Simulation summary

With DFT-r2SCAN, we obtain for ScCoRu [Imma] a magnetic moment of 0.00 μB/atom. Calculations on Mn2NbZr [P4/mmm] with DFT-r2SCAN yield a magnetic moment of 0.00 μB/atom.